Calculated properties

hybrid DFT (HSE06) gives Ca on Hf's site next to Zr on Hf's site in monoclinic HfO2 [P21/c] (charge -1, spin 1/2, about C1 symmetry, nucleus: Hf with 7 O at 1.97 to 2.27 Å, 2.12 Å from the atom with the most spin) (remark: this charge is never the stable one; the isotropic part lacks core polarization) a ¹⁷⁷Hf HFC principal value Aii (lowest in magnitude) of -19.6 MHz, a ¹⁷⁷Hf principal hyperfine coupling constant (middle by magnitude) of -23.6 MHz and a hafnium-177 hyperfine interaction tensor eigenvalue farthest from zero of -25.7 MHz. DFT (r2SCAN) gives rock salt AlN with In on 4.17% of the cation sites and Gd on 4.17% of the cation sites (stress-free, one quasi-random Al44In2Gd2N48 cell) (remark: the same calculation in r2SCAN+rVV10 missed its lab check) a total energy difference with respect to the wurtzite phase of 432.0 meV per formula unit. rev-vdW-DF2 gives adsorbed C2H5 on Al/Cu-terminated η2-CuAl(001), axes b < c < a (slab cell with a surface area of 1.23 nm²) (remark: not checked against measurements; the surface itself rearranges; a forced packing, past saturation) a mean reaction energy per adsorbate for forming the adlayer from CH4(g) and H2(g), at 8.9 nm⁻² of 1.53 eV. hybrid DFT (HSE06) gives Ba on B's site in zinc-blende BP [F-43m] (remark: not checked against measurements) a no-phonon line energy for hole trapping by the defect in charge state -1 of 1.14 eV. r2SCAN+rVV10 on rescaled r2SCAN geometries predicts that He hopping between interstitial positions in hexagonal Ti [P6_3/mmc, #194] (remark: not checked against measurements) has a migration barrier for 3D diffusion without ZPE correction of 0.38 eV and a 3D diffusion barrier with r2SCAN zero-point correction of 0.32 eV. PBEsol on rescaled r2SCAN geometries predicts that Ru2Al3 [I4/mmm] (remark: not checked against measurements) has a bulk Sharvin conductance per unit area in the [1-1-1] direction at 300 K of 0.331 ×10¹⁵ S/m². DFT (r2SCAN) gives MgZnO2 (Pmc21) with 12.5% of the Mg sites occupied by Al (2.6×10²¹ cm⁻³) (ordered alloy supercell, periodic charge-neutral doping, pristine r2SCAN lattice constants, SOC not included) (remark: not checked against measurements) a Fermi level position above the CBM (pristine host, same electron density, compensating jellium) of 1.576 eV. HSE06 on r2SCAN geometries gives a Zn atom (bonded to 4 O; 3.60 Å from the defect) at interstitial H (charge -1; as H on metal; nearest metals Ga at 1.5 Å, Ga at 2.7 Å, Ga at 2.8 Å, Ga at 3.2 Å and Zn at 3.3 Å) in a-InGaZnO4 at a low density of 5.53 g/cm³ (remark: such values missed their lab check; a learned potential made the glass; usually not the lowest form at this charge; includes a lasting rearrangement of the glass) a ⁶⁷Zn quadrupole coupling C_Q (eQV_zz/h) of -11.9 MHz. r2SCAN+rVV10 gives the reaction BCl* → B* + Cl* (decomposition of an adsorbed fragment; the group's Cl moves to a surface Ge atom that is two bonds from its site) bridging the two atoms of one dimer (Ge and Ge) on Ge(001)-(2×1) with no spectator adsorbates around the reaction site (in-plane supercell area 2.56 nm²) (remark: not checked against measurements) a reaction energy (ΔE_rxn) of 0.22 eV. harmonic transition-state theory on r2SCAN+rVV10//rev-vdW-DF2 predicts that the reaction CH3OH* → CH3* + OH* on Ru(0001) precovered with 2.9 tmm per nm² (1.02 nm² cell, tmm: trimethylenemethane) (remark: the same calculation in rev-vdW-DF2 missed its lab check on clean surfaces' barriers; a lower path, on which other bonds change too, may exist; only an estimate, as no saddle converged) has a log10 k_fwd (s⁻¹) at 200 °C of -7.9, a log10 k_fwd (s⁻¹) at 300 °C of -4.7, a log10 k_fwd (s⁻¹) at 400 °C of -2.4, a 300 °C reverse rate constant per site at unit coverages, log10(k/s⁻¹) of -10.8 and a log10 of the unblocked reaction probability per gas-surface encounter at 300 °C (no blocking by the layer) of -17.1. DD-PBE0 on HSE06 geometries gives the (C_i + Ge_C) complex in diamond (C) (charge -1, spin 1/2, about Cs symmetry, nucleus: C with 4 C at 1.44 to 1.58 Å, 2.22 Å from the atom with the most spin, mean of 2 alike) an isotropic HFCC for ¹³C of 67.6 MHz, an axial component b of the carbon-13 hyperfine tensor (A∥ = a + 2b) of 5.33 MHz and a net spin within the atom's Voronoi cell of 0.040 electrons. HSE06 on r2SCAN geometries predicts that an O atom (bonded to 1 Ga and 3 Zn at 1.88 to 2.07 Å) in amorphous Ga-Zn oxide (Ga:Zn = 1:2) (defect-free, quenched sample 7) (remark: such values missed their lab check; a learned potential made the glass) has a ¹⁷O quadrupole coupling C_Q (eQV_zz/h) of -2.53 MHz. PBE0-D3(BJ)/SMD//B3LYP-D4 gives the Si–N bond-breaking reaction between NH2O⁻ and a cluster mimicking silicon nitride (SiF3-N(SiH3)2) under aqueous conditions (associative pathway, 3 additional explicit waters, etchant concentration 1 mol/L) (remark: this method missed its lab check; the change with temperature is unreliable; ωB97M-V's Si-N barriers are far below those from measured etch rates) a log10 of the reaction rate per bond in 1/s from the Eyring equation at 80 °C with 1 M etchant of 5.4. DFT (r2SCAN) gives an extra Y atom in amorphous Ta2O5 (charge +3, mean over cells) (remark: not checked against measurements; a learned potential made the glass) a barrier to diffuse 10 Å from its lowest-energy site of 2.79 eV. transition-state theory on r2SCAN+rVV10 predicts that an isolated Bi adatom at the B-type step (triangular microfacet) on Au(111) (remark: this method missed its lab check on barriers; the prefactor is assumed, and may be tenfold off) has a per-path rate constant for interlayer exchange down the step at 25 °C of 2.6e+09 s⁻¹, a per-path rate constant for interlayer exchange down the step at 100 °C of 9.6e+09 s⁻¹ and a per-path rate constant for interlayer exchange down the step at 250 °C of 4.2e+10 s⁻¹. r2SCAN on HSE06 geometries predicts that Tc on Ti's site in rutile TiO2 [P42/mnm] (charge +2, spin 1/2, about C2 symmetry, nucleus: Ti with 6 O at 1.93 to 2.07 Å, 3.63 Å from the atom with the most spin, mean of 4 alike) (remark: hardly checked against measurements for such a metal; in a test radical the isotropic part was over 25% off the all-electron value) has an A_iso(⁴⁷Ti) of -3.57 MHz and a ⁴⁷Ti anisotropic hyperfine coupling b (A∥ = a + 2b) of -0.43 MHz. TASK on r2SCAN geometries predicts that SiGe (space group F-43m) doped with 3.7×10²⁰ cm⁻³ Mg occupying 1.56% of the Si sublattice (ordered alloy supercell, periodic charge-neutral doping, pristine r2SCAN lattice constants, SOC not included) (remark: not checked against measurements; its carriers are neither clearly free nor bound; the valence band edge is ill-defined) has a minority-spin VB edge shift (doped − undoped), lowest split level of -0.341 eV, a host VBM character of the lowest VBM-derived minority-spin level of 29 %, a minority-spin VB edge shift (doped − undoped), second-lowest split level of 0.220 eV and a spectral weight of the second-lowest minority-spin level derived from the valence-band edge of 69 %. r2SCAN with a full core hole gives an O atom (neighbours In at 2.02 Å (which has 5 O), In at 2.06 Å (6 O), In at 2.12 Å (6 O)) in amorphous InGaZnO_x (In/Ga/Zn molar ratio 2/1/1) (defect-free quenched configuration #6, spectral broadening 1 eV, measured ZnO peak used as the energy calibration standard) (remark: not checked against measurements; a learned potential made the glass) an O K-edge XANES peak height (absolute cross section, peak 1 of 3) of 0.90 Mb, a σ_peak (O K-edge, 2nd of 3 peaks) of 0.90 Mb and an O K-edge XANES peak cross-section (peak 3 of 3) of 0.45 Mb. rev-vdW-DF2 predicts that the band of the symmetric C-H stretch of CH3 bonded to N (2 modes per cell) at the reacting site after the step SiMe3(NMe2) → SiMe3* + NMe2* on bare p(2x2) Si(100) slab with buckled Si–Si dimers (1.2 nm² per periodic cell) (remark: not checked against measurements; the product may have lower forms) has an IR intensity per cell with the field normal to the surface of 20 km/mol. DFT (r2SCAN) predicts that ordered Li-for-Mo substitution (1 per 16 Mo sites) in Mo [Im-3m, #229] (charge-neutral Mo15Li cell with Pm-3m symmetry) has a mean a-axis lattice parameter in terms of the host cell of 3.139 Å. TASK predicts that a Ga vacancy decorated with 3 H near the a-SiO2/a-InGaZnO4 heterointerface (2.6 Å into the a-InGaZnO4 from interface 1) (remark: one site in one model; one charge is only metastable; the glass itself may hold the carrier; the passivant doesn't stay bonded at the defect; includes a wider rearrangement of the stack; an unsure charge correction; the same calculation in HSE06 missed its lab check) has an Et − Ev (+6/+5), a-InGaZnO4 of -0.67 eV, an Et − Ev (+5/+2), a-InGaZnO4 of -0.25 eV and an Et − Ev (+4/+2), a-InGaZnO4 of -0.52 eV. HSE06 on r2SCAN geometries gives an O atom (bonded to 4 Zn; 3.41 Å from the defect) at interstitial H (charge +1; as a hydroxyl; nearest metals Zn at 2.4 Å, Zn at 2.4 Å, Zn at 2.5 Å, Zn at 2.6 Å and Zn at 2.8 Å) in amorphous oxide of Ga and Zn in the atomic ratio 1:5 (remark: such values missed their lab check; a learned potential made the glass; includes a lasting rearrangement of the glass; the sign means little, as η is near 1) a ¹⁷O quadrupole coupling C_Q (eQV_zz/h) of 2.06 MHz. r2SCAN ΔSCF gives the (Si_In + Be_In) complex in cubic InP [F-43m, #216] (charge 0, atom: Si with 4 P at 2.30 to 2.31 Å, part of the defect) (remark: such values missed their lab check; one k-point can split like atoms by about 0.3 eV; the frozen core may make Si's shifts 10 to 20% too large) a Si 2p XPS chemical shift vs. Si on the In site (q = +1) of -0.27 eV, a Si 2p initial-state CLS vs. Si_In (q = +1) of -0.27 eV and a final-state relaxation contribution to the Si 2p BE shift (reference: Si on the In sublattice at charge +1) of 0.00 eV. PBEsol on rescaled r2SCAN geometries gives (100) cleavage of cubic CdTe [F-43m, #216] (cleavage between adjacent Te and Cd planes spaced 1.64 Å apart) (remark: not checked against measurements; may be of another magnetic state; may depend on the slab's thickness) a rigid decohesion energy (sum over both surfaces, no relaxation) of 2.29 J/m2.